Calculated properties

Formula & Space group & System & Theory & Remark & Result \\
\hline
AlH(CH3) adsorbed on Al/Rh-terminated RhAl(110) precovered with 7.9 CH3 per nm² & - & 1.01 nm² cell & rev-vdW-DF2 & this method missed its lab check on clean surfaces; the surface itself rearranges; the layer rearranges into a higher form than its reference, and a lower one may exist; a bond is so stretched that an adsorbate may be little more than its pieces & change in adsorption energy from the clean surface (positive if weaker) 1.37 eV \\
ZrSiO4 (zirconium silicate) & #141 & hydrogen–aluminum defect pair (H_i–Al_Si), charge +1, spin 1/2, about C1 symmetry, nucleus: H with 1 O at 0.98 Å and 1 Zr at 2.53 Å, part of the defect, 2.53 Å from the atom with the most spin & DD-PBE0 on HSE06 geometries & - & isotropic ¹H hyperfine coupling a 0.46 MHz; axial ¹H hyperfine coupling b (A∥ = a + 2b) 3.83 MHz; net spin on the atom (in its Voronoi cell) 0.000 electrons \\
reaction Ir(C2H4)2(Cp)* → Ir(cyclo[CCHCHCHCH])(C2H4)2* + H* on Ir(100) & - & - & optB88-vdW//rev-vdW-DF2 & this method puts whole depositions too far uphill; an adsorbate's ring lies on the surface, and has nearly left its metal & reaction energy (each species adsorbed separately) -3.32 eV \\
monoclinic hafnium oxide & - & tungsten–scandium defect pair (W_Hf–Sc_Hf), charge 0, spin 1/2, about C1 symmetry, nucleus: W with 7 O at 1.90 to 2.22 Å, part of the defect and with the most spin & r2SCAN on HSE06 geometries & transition-metal guests' couplings missed their lab check; the orbital term is left out, and may be large; the isotropic part lacks core polarization; in a test radical the isotropic part was over 25% off the all-electron value & axial ¹⁸³W hyperfine coupling b (A∥ = a + 2b) 30.9 MHz \\
short-circuited IrAl(001)/wz-Ga0.67Sc0.33N(0001)/IrAl(001) heterostructure with each electrode terminated by its Ir plane & - & 8-cation-plane alloy film, zigzag-chain minority-cation order, CsCl-type IrAl strained to match, abrupt contacts, single-domain state & RPBE on r2SCAN+rVV10 geometries & the same calculation in r2SCAN+rVV10 missed its lab check; includes any change in the interface's bonding & change in the electron barrier on polarization switching (pointing away from the electrode minus toward it) 0.18 eV \\
clean Mo(110) & - & band of the antisymmetric W-F stretch of F bonded to Mo and W (the lower in wavenumber of 2 such; one mode per cell) at the reacting site before the step WF4* → WF3* + F* (earlier: WF6 dissociates at its bond to F, then the fragment gives F to the face), lateral cell size 1.1 nm² & PBEsol & not checked against measurements & infrared intensity (per cell, field normal to the surface) 0.4 km/mol \\
BH2OC(CF3)(CHC(CF3)(O))_ad → hfac_ad + BH2_ad at the copper (111) surface & - & hfac: hexafluoroacetylacetonate & r2SCAN+rVV10//rev-vdW-DF2 & the same calculation in rev-vdW-DF2 missed its lab check; a lower, chelated state may have been missed & activation barrier from the adsorbed reactant 0.79 eV \\
zinc-blende CdTe & F-43m & P on Te's site next to P on Te's site, charge +2, C1 symmetry, local vibrational mode: the 3rd highest of 7 found about its light atoms, shared by the defect's P and P & r2SCAN & - & harmonic wavenumber 308 cm-1; harmonic wavenumber (64-site cell, one k-point) 314 cm-1 \\
W2C (ditungsten carbide) & #162 & migration of the oxygen interstitial, in the (001) plane, along the fastest direction, H2O and H2 at 1 bar each, hypothetical dilute solid solution with no compound phases & r2SCAN+rVV10 + harmonic transition-state theory on rescaled r2SCAN geometries and vibrations & not checked against measurements & log10 of the permeability in atoms/(m s) (100 °C) -17.5; log10 of the permeability in atoms/(m s) (400 °C) -0.9; log10 of the permeability in atoms/(m s) (800 °C) 6.9 \\
hydroxylated bixbyite In2O3(111), with 3.4 bridging OH per nm² & - & O atom (in C4H13N2OSn; bonded to H and Sn) of the adsorbed product of the step O-Sn(NMe2)3* + H2O → O-Sn(NMe2)2(OH)* + HNMe2 (earlier: Sn(NMe2)4 binds at O-H and loses NMe2 as HNMe2), coverage 0.56 per nm² & r2SCAN on r2SCAN+rVV10 geometries & the product may have lower forms & Bader charge of O (ground state) -1.25 e; Bader charge of O (with the core hole, counting its charge) -0.77 e; adsorbate's gain of Bader electrons with the core hole (which overstates the charge transfer) 0.22 \\
rhombohedral perovskite lanthanum aluminate & - & gallium substitutional on lanthanum (Ga_La) & DD-RSH-CAM & - & lowest stable charge -2 e \\
zircon-type hafnium silicate & - & barium substitutional on silicon (Ba_Si) & HSE06 & the host's gap may be too narrow & transition level above valence band (+3/+1) 0.99 eV; transition level below conduction band (+3/+1) 6.26 eV; transition level above valence band (+1/0) 1.61 eV; transition level below conduction band (+1/0) 5.63 eV; transition level above valence band (0/-2) 3.07 eV; transition level below conduction band (0/-2) 4.17 eV \\
α-In2Se3-structured bilayer Al2Se3 with cation coordination 4-6-6-4 and site sequence AbBcA BaCcB from bottom to top & - & stacking listed bottom to top, anions in uppercase & rev-vdW-DF2 & not checked against measurements & calculated band gap 1.58 eV \\
β-phase Si3N4(0001) at coverages of 6.0 NH2 nm⁻² and 6.0 NH nm⁻² & - & reaction N-H* + SiBr4 → N-SiBr3* + HBr (first ligand exchange), periodic cell with a 1.50 nm² cross section & HSE06-D3(BJ)//r2SCAN+rVV10 & not checked against measurements & adsorption energy before reaction (negative if bound) -0.58 eV; reaction energy (from the separated reactants to the separated products) -0.58 eV; reaction energy (from the separated reactants to the adsorbed products, before desorption) -0.57 eV \\
the gas-phase oxidative addition Rh(CH2CHCH2)(CO)2 + SiHCl3 → RhH(CH2CHCH2)(SiCl3)(CO)2 & - & - & ωB97X-D3(BJ) & a species has a lower, rearranged form & Si-H distance (broken bond, in the product) 2.34 Å; Si-H Mayer bond order (broken bond, in the product) 0.11; Rh-Si distance (new bond in the product) 2.29 Å; Rh-Si Mayer bond order (new bond in the product) 0.89; Rh-H distance (new bond in the product) 1.57 Å; Rh-H Mayer bond order (new bond in the product) 0.79 \\
CH3CH2OH* → CH3CH2O* + H* on Ru(0001) with 1.9 chd per nm² & - & 1.59 nm² cell, chd: 1,3-cyclohexadiene & rev-vdW-DF2 & this method missed its lab check on clean surfaces' barriers; the clean surface's cell may differ in width & energy of the transition state less that on the clean surface, both relative to the gas -0.01 eV \\
gas-phase ligand exchange Al(C2H5)2(CH3) + Al(CH3)3 → 2 Al(C2H5)(CH3)2 & - & - & CCSD(T)//ωB97X-D3(BJ) & not checked against measurements & reaction enthalpy at 298 K -0.3 kJ/mol \\
a single Ag adatom at a B step (with a triangular microfacet) of Al(111) & - & - & transition-state theory on RPBE with r2SCAN+rVV10's prefactor & the same calculation in r2SCAN+rVV10 missed its lab check on barriers & rate per path of hopping along the step's foot (25 °C) 1.3e+06 s⁻¹; rate per path of hopping along the step's foot (100 °C) 2.3e+07 s⁻¹; rate per path of hopping along the step's foot (250 °C) 6.1e+08 s⁻¹; rate per path of hopping along the step's foot (400 °C) 3.8e+09 s⁻¹ \\
O vacancy complexed with added hydrogen near the interface of a Si4O5N2 film with its Si(001) substrate & - & 1.5 Å deep in a-Si4O5N2, measured from interface 1 & r2SCAN & one site in one model; the passivant doesn't stay bonded at the defect; this method missed its lab check & N-H bond length (charge state +1) 1.035 Å; harmonic N-H stretch wavenumber (charge state +1) 3142 cm-1; anharmonic N-H stretch wavenumber (charge state +1) 2894 cm-1; harmonic N-D stretch wavenumber (charge state +1) 2296 cm-1; anharmonic N-D stretch wavenumber (charge state +1) 2165 cm-1 \\
fluorinated wurtzite ZnO(10-10) with 11.9 F per nm² & - & Cl atom (bonded to Mo) of intact adsorbed MoO2Cl2, adsorption density 0.75 nm⁻² & r2SCAN ΔSCF on r2SCAN+rVV10 geometries & not checked against measurements; the surface is metastable, as it has a lower form; partly dissociated, with a bond stretched by over 18%; at best metastable, as a reacted form is lower; a bond of the surface opens & core-level Cl 2p3/2 binding-energy shift (relative to Cl bonded to Mo in gaseous MoO2Cl2) -1.46 eV; initial-state part of the Cl 2p3/2 shift (relative to Cl bonded to Mo in gaseous MoO2Cl2) -0.02 eV; final-state (screening) part of the Cl 2p3/2 shift (relative to Cl bonded to Mo in gaseous MoO2Cl2) -1.44 eV \\
second intermediate in the aqueous cleavage of the Sn-O bond of SnF3-OSi(OH)3 (a cluster model of a silicate of Sn) by HF2⁻ & - & 3 further explicit waters, etchant at 1 mol/L, a path on which the metal first binds the new group; at this point: with the bond whole and a new group other than water on the metal & ωB97M-V/SMD//B3LYP-D4 & - & Sn-O Wiberg bond order (bond to the leaving group) 0.51; intrinsic atomic orbital charge on the central Sn 2.12 e; intrinsic atomic orbital charge on the leaving O -1.03 e \\
amorphous Ga-Zn-O with Ga:Zn = 1:1 & - & H atom (of a hydroxyl; nearest O at 1.007 and 1.60 Å; its O has Zn at 1.99 Å (which has 4 O), Zn at 2.03 Å (4 O), Zn at 2.10 Å (4 O)) at interstitial H (charge -1; as a hydroxyl; nearest metals Zn at 2.4 Å, Zn at 2.4 Å, Zn at 2.5 Å, Zn at 2.6 Å and Ga at 2.7 Å) & r2SCAN & such values missed their lab check, which had only other elements; a learned potential made the glass; metals trap two of the electrons; includes a lasting rearrangement of the glass & quadrupole coupling C_Q of ²H 0.174 MHz; field-gradient asymmetry η 0.00 \\
reaction Ti(CH3CH(CH3)O)3(CH3C(CH3)O)* → Ti(CH3CH(CH3)O)3* + CH3C(CH3)O* on Si/Ti-terminated C54-TiSi2(131) (axes a < b < c) & - & - & rev-vdW-DF2 & - & Ti-O distance in the transition state (breaking bond) 3.04 Å; magnitude of the transition state's imaginary frequency (rigid slab) 53 cm-1; net Bader charge on the adsorbate in the transition state -1.54 e; zero-point correction to the forward barrier -0.02 eV \\
Ni (nickel) & #225 & migration of the phosphorus interstitial, FM, at the highest saddle point for 3D diffusion, P coordinated by 6 Ni & RPBE & - & Bader charge of P 0.03 e; Bader volume of P 11.2 Å³; magnetic moment of P 0.00 μB; change in total magnetic moment from the perfect crystal -3.7 μB \\